First-principles data

formula  space group  functional  result
GdAsO4  I4_1/amd, #141  optB88-vdW+U+SOC  net magnetic moment μ 1.16 Bohr magnetons per atom
TiV3  P4/nmm, #129  r2SCAN+D3(BJ)  density of states within about 0.4 eV of the Fermi energy 1.568 states/eV per atom